Simulation summary

Crystal, Symmetry, System, Theory, Remark, Conduction-band effective mass [m₀]
BaS2 (barium disulfide), C2/c, under +4.5% shear between [100] and [010], DFT-PBE, doubtful, 0.45
NaSbO3 (sodium antimonate), Cmcm, -, DFT-PBEsol, -, 0.48
CaSO4 (calcium sulphate), F-43m, +2% strain applied along the [111] axis, DFT-PBE, -, 0.70
AsI3 (arsenic(III) iodide), R-3, -, PBEsol+D3(BJ), -, 0.68